{"formula": "bilayer of H-WSTe (Te-W-S from the bottom) on WSe2 sliding from AbA BaB to AbA CbC stacking", "case": "stacking notation starts at the bottom, capitals mark anions, common in-plane lattice imposed on the layers", "xc": "DFT-LDA", "remark": "not checked against measurements; the LDA lacks long-range dispersion", "interlayer E_b (AbA BaB) [meV/Å²]": 14.93}
{"formula": "5-layer-thick MoS2 nanosheet stacked as AbA BcB CaC AbA BcB", "case": "atomic planes listed from the bottom, A/B/C for anions and a/b/c for cations", "xc": "r2SCAN+rVV10", "remark": "not checked against measurements", "interlayer binding energy per van der Waals gap [meV/Å²]": 22.13}